First-principles data

Calculations on RuSe2 (C2/m) (+3.6% shear strain between [001] and [010]) with SCAN+rVV10 yield a calculated E_g of 0.3 eV. In the lab, unstrained RuSe2 (Pa-3) shows a band gap of 0.9 eV.
Calculations on MgYCu4 (F-43m) with r2SCAN+SOC yield a calculated E_g of 0.0 eV.